DFT results

DFT-r2SCAN run on NbOF (P2/m) finished: ρ_calc = 4.60 g cm⁻³, formation energy with respect to competing phases = 61 meV per atom, cohesive energy E_c = 6.17 eV per atom, electronic DOS g(E_F) = 0.12 per eV per atom